[HSE06 with spin-orbit coupling where it matters, at 300 K] monoclinic Tl3FeS4 in #5, carriers: holes (remark: without spin-orbit coupling): m*_DOS,h (HSE06) = 1.91 m₀
[HSE06 with spin-orbit coupling where it matters, at 300 K] trigonal LiGaN in #164: m*_DOS,h (HSE06) = 2.45 m₀